{"compound": "Cmcm TiSi2(021) on F-43m GaP(110)", "method": "r2SCAN+rVV10", "shortest distance across [Å]": 2.22, "interface dipole [eV]": 0.33}
{"compound": "silicon in gold at 750 K", "method": "r2SCAN meta-GGA", "free energy of segregation to grain boundaries [eV]": -0.721, "segregation energy at the deepest site [eV]": -0.908, "volume added per dissolved atom [Å³]": 0.215}
{"compound": "PdAs2(100) (Pa-3) on InGaAs2(100) (P-4m2) [zincblende (110)]", "method": "r2SCAN+rVV10 with HSE06 band edges", "remark": "this method failed a lab check: a barrier's change between two metals on one substrate", "electron barrier [eV]": 0.20, "hole barrier [eV]": 0.35}
{"compound": "Ca3AsN(100) (Pnma) on top of SiC2N4(110) (Pn-3m)", "method": "r2SCAN+rVV10 with HSE06 band edges", "valence offset (film less substrate) [eV]": 2.06, "conduction offset (film less substrate) [eV]": -1.87}
{"compound": "interstitial Cl at the NiSi2(001)/Si(001) interface", "system": "1.69×10¹⁴/cm²", "method": "r2SCAN meta-GGA", "remark": "another sort of site lies lower; a lone dopant may differ; an idealized interface; this method failed its lab check", "energy relative to the main interface site (as an interstitial, in the interior of Si) [eV]": 1.73, "energy relative to the main interface site (as an interstitial, in the interface) [eV]": 0.00, "energy relative to the main interface site (in place of Si, in the interface) [eV]": -0.37, "energy relative to the main interface site (as an interstitial, in the interior of NiSi2) [eV]": 4.27, "energy relative to the main interface site (in place of Si, in the interior of NiSi2) [eV]": 1.94}
{"compound": "YNiBi(100) (F-43m) on top of Ca4Al6O13(100) (I-43m)", "method": "r2SCAN+rVV10 with HSE06 band edges", "valence offset (film less substrate) [eV]": 4.88, "conduction offset (film less substrate) [eV]": -0.50}
{"compound": "P4/nmm SnO(001) on P-4m2 AlInAs2(001) [zincblende (100)]", "method": "r2SCAN+rVV10 with HSE06 band edges", "valence offset (film less substrate) [eV]": 0.03, "conduction offset (film less substrate) [eV]": -1.13}
{"compound": "Pnnm Bi2O2S(110) on R-3m Ba3Nb2O8(01-12)", "method": "r2SCAN+rVV10", "work of separation [J/m²]": 0.73, "shortest distance across [Å]": 2.40, "interface dipole [eV]": 0.48}
{"compound": "Ge in place of Al, Ga or In at the interface of In0.5Al0.5P on In0.5Ga0.5P(001)", "system": "1.55×10¹⁴ per cm²", "method": "r2SCAN meta-GGA", "energy relative to the main interface site (in place of Ga, in the interior of In0.5Ga0.5P) [eV]": 0.03, "energy relative to the main interface site (in place of In, in the interior of In0.5Ga0.5P) [eV]": -0.01, "energy relative to the main interface site (in place of In, in the eighth atomic layer of In0.5Ga0.5P) [eV]": -0.01, "energy relative to the main interface site (in place of Ga, in the fourth atomic layer of In0.5Ga0.5P) [eV]": 0.05, "energy relative to the main interface site (in place of Ga, in the second atomic layer of In0.5Ga0.5P) [eV]": 0.05, "energy relative to the main interface site (in place of In, in the second atomic layer of In0.5Ga0.5P) [eV]": 0.00}
{"compound": "K2Se3(100) (Cmc21) on top of CdSe(110) (F-43m)", "method": "r2SCAN+rVV10 with HSE06 band edges", "valence offset (film less substrate) [eV]": -0.11, "conduction offset (film less substrate) [eV]": -0.02}
{"compound": "Cu3Au(111) on MgCO3(10−14) (calcite structure)", "method": "r2SCAN+rVV10", "spacing [Å]": 2.44}
{"compound": "TeO2(101) (P41212) on top of CuBS2(103) (I-42d)", "method": "r2SCAN+rVV10 with HSE06 band edges", "valence offset (film less substrate) [eV]": -1.71, "conduction offset (film less substrate) [eV]": -0.32}
{"compound": "Nb4AlC3(0001) (P63/mmc) on an Y2MoO6(010) (C2/c) substrate", "method": "r2SCAN+rVV10", "shortest distance across [Å]": 2.11, "interface dipole [eV]": -0.24}
{"compound": "P63mc AlN(10-10) on Pmn21 Cu2HgSiS4(110)", "method": "r2SCAN+rVV10 with HSE06 band edges", "valence offset (film less substrate) [eV]": -1.92, "conduction offset (film less substrate) [eV]": 2.09}
{"compound": "TiO2(101) (I41/amd) on top of HfSe3(001) (P21/m)", "method": "r2SCAN+rVV10 with HSE06 band edges", "valence offset (film less substrate) [eV]": -2.60, "conduction offset (film less substrate) [eV]": 0.16}
{"compound": "TiAlN2(001) (P4/mmm) [rock salt (100)] on a CdZnTe2(001) (P-4m2) [zincblende (100)] substrate", "method": "r2SCAN+rVV10", "remark": "this method failed a lab check: work of separation", "work of separation [J/m²]": 0.88}
{"compound": "V(100) (Im-3m) on a ZrSi2(021) (Cmcm) substrate", "method": "r2SCAN+rVV10", "work of separation [J/m²]": 4.02, "shortest distance across [Å]": 2.31, "contact potential [eV]": -1.13}
{"compound": "BiGaO3/Sr0.5Ba0.5TiO3, pseudomorphic on SrTiO3(001)", "method": "a dielectric-dependent hybrid + SOC", "hole barrier from the first layer into the second [eV]": 0.528, "calculated first layer's gap [eV]": 3.188, "calculated second layer's gap [eV]": 3.300}
{"compound": "SrAg5(0001) (P6/mmm) on CaMg2As2(0001) (P-3m1)", "method": "r2SCAN+rVV10 with HSE06 band edges", "remark": "this method failed a lab check: a barrier's change between two metals on one substrate", "electron barrier [eV]": 1.04, "hole barrier [eV]": 0.81}
{"compound": "BaTe(100) (Fm-3m) on top of ScPdSb(110) (F-43m)", "method": "r2SCAN+rVV10 with HSE06 band edges", "valence offset (film less substrate) [eV]": -1.80, "conduction offset (film less substrate) [eV]": -0.16}
{"compound": "Ti(0001) deposited on Sc2O3(110)", "method": "r2SCAN+rVV10 with HSE06 band edges", "electron barrier [eV]": 1.10}
{"compound": "TaS2/GeS monolayer contact", "method": "r2SCAN+rVV10 with HSE06 band edges", "remark": "this method failed a lab check: a barrier's change between two contacts, against spectra", "electron barrier [eV]": 2.178, "hole barrier [eV]": 0.221}
{"compound": "I-42d ZnGeP2(110) on I-42d CuGaS2(110)", "method": "r2SCAN+rVV10", "remark": "not checked against measurements", "valence offset (film less substrate) [eV]": -0.02, "conduction offset (film less substrate) [eV]": 0.09}
{"compound": "P63/mmc Er(10-11) on I-42d AgGaSe2(101)", "method": "r2SCAN+rVV10", "shortest distance across [Å]": 2.67, "interface dipole [eV]": -1.10}